amorphous SiO₂ with 4.1 OH per 100 Å² of surface, reaction O-H* + TiCl4 → O-TiCl3* + HCl at a full inhibitor layer of bis(dimethylamino)dimethylsilane (bound by SiMe2(NMe2)2 + H* → SiC4H12N* + C2H7N; 2.1 per nm²), less one molecule per cell,, 1.45 nm² supercell, gas pressure 10 Pa; transition-state theory on optB88-vdW//r²SCAN+rVV10 (remark: not checked against measurements; a higher saddle may lie on the way; an unconfirmed saddle; one patch of a glass that a learned potential made; the reference layer relaxed to a lower form; the slab has a lower form; with estimated vibrations); Arrhenius activation energy at 250 °C, relative to the adsorbed state 0.47 eV; log10(k/s⁻¹) from the adsorbed state at 250 °C 8.5; log10(k_rev/s⁻¹) at 250 °C 11.2; log10 of the reactive sticking probability at 250 °C -3.5
amorphous InGaZnO₄ with 6.9×10¹⁴ OH/cm², reaction O-H* + Si2Cl6 → O-Si(SiCl3)Cl2* + HCl (first ligand exchange; SiCl3 = trichlorosilyl), 1.16 nm² surface cell; HSE06-D3(BJ)//r²SCAN+rVV10 (remark: not checked against measurements; one patch of a glass that a learned potential made); net reaction energy including product desorption, from separated reactants to separated products -1.02 eV; ΔE_rxn from the separated reactants to the separated products, at the most favourable site found -1.19 eV; ΔE_rxn from the separated reactants to the adsorbed products, prior to desorption -1.45 eV; desorption energy of the gaseous product 0.44 eV
Mo(110) with one threefold-site O atom per two top-layer Mo atoms (2×1 periodicity), N atom (bonded to 2 C and Hf, and to Mo of the surface; one of 2 alike) of intact adsorbed HfCp(NMe2)3, θ = 0.89 nm⁻²; r²SCAN ΔSCF on r²SCAN+rVV10 geometries (remark: its lab check passed, but had no case like this; at best metastable, as a reacted form is lower); N 1s BE (vs. EF, one-point calibration to experiment) 398.12 eV
a free-standing (11-20) film of 6 cation layers cut from α (corundum, R-3c) Al2O3, indexed on a 4.8 × 4.8 × 13.0 Å cell, with 2 H2O taken up on each face per 36 Å² cell; r²SCAN on r²SCAN+rVV10 geometries (remark: not checked against measurements; sensitive to the arrangement of H); absolute vacuum-level difference between the two surfaces 0.00 eV
a free-standing (101) film of 5 cation layers cut from tetragonal (P42/nmc) HfO2, indexed on a 3.6 × 3.6 × 5.2 Å cell, with 4 × (O replaced by 2 F) on each face per 45 Å² cell; LDA on r²SCAN+rVV10 geometries (remark: not checked against measurements; it may have no barrier to the lower form; only metastable); surface energy σ (mean of both faces, relative to the crystal and free HF and H2O at 0 K) -0.96 J m⁻²; relative energy (references: monoclinic P21/c bulk, free HF and free H₂O, 0 K) -153.3 meV per cation; E_sub per substitution of 2 F for one O on the pristine slab, using HF and producing H₂O (negative when energetically favoured) -1.700 eV; absolute vacuum-level difference between the two surfaces 0.00 eV
tantalum carbide (TaC) in Fm3̄m, cubic, (100) face, bulk cleaved between layers separated by 2.23 Å, 15.6 Å slab with Ta and C in each outermost layer, after relaxation in the 1×1 cell, Ta lying 2.36 Å inward of the outermost atom; r²SCAN; outward relaxation relative to the bulk-terminated position -0.09 Å; displacement parallel to the surface from the ideal bulk site 0.00 Å; partial charge from Bader analysis 1.85 e; minimum Ta-C distance 2.179 Å
amorphous In-Ga-Zn oxide (In:Ga:Zn = 1:4:1), Ga atom (bonded to 4 O; 3.35 Å from the defect) at an O vacancy holding two H (charge +2; as one H on metal and a hydroxyl; the missing O was bonded to 1 In and 2 Ga; nearest metals Ga at 1.6 Å, Ga at 2.0 Å, In at 2.6 Å, Ga at 3.2 Å and Ga at 3.3 Å); HSE06 on r²SCAN geometries (remark: such values missed their lab check; a learned potential made the glass); gallium-71 quadrupolar coupling C_Q -7.6 MHz
gaseous Zn(acac)⁺, singlet, cation of: (acetylacetonato)zinc; ωB97X-D3(BJ); distance between the central Zn atom and a coordinating O atom 1.833 Å; O–Zn–O valence angle 113 degrees